Calculated properties

| formula | space group | case | theory | remark | result |
|---|---|---|---|---|---|
| ZrNi2In5 | No. 139 | (100) face, 8.6 Å film | PBEsol | - | surface energy 1.16 J m-2 |
| Ca2LaCu | No. 99 | neutral Cu(La), 32-atom cell | HISS | - | DOS within ~0.4 eV of EF 0.783 states/eV per atom |
| fluorite-type uranium dinitride | - | O(N), 1 in 32 | r2SCAN | doubtful | substitution energy -3.14 eV |
| Mg6YAg4 | No. 187 | - | LDA | - | DOS within ~0.4 eV of EF 0.409 states/eV per atom |
| Cu3BiS4 | No. 121 | Co(Cu) (site 1 of 2), 16.7% Co | HSE06 | - | DOS within ~0.4 eV of EF 0.302 states/eV per atom |
| Sn2Nb2O7 | C2/m | Ga substituting for Sn, 25% Ga | AK13 | - | total spin moment per cell 1 μB |
| TiRhCu4 | No. 216 | Sc(Ti), 1 in 4 | N12 | - | substitution energy -0.54 eV |
| Mg2TaN3 | No. 36 | (100) face, 15.2 Å film | optB86b-vdW | doubtful: it includes the strain energy of another functional's geometry | surface energy 1.44 J m-2 |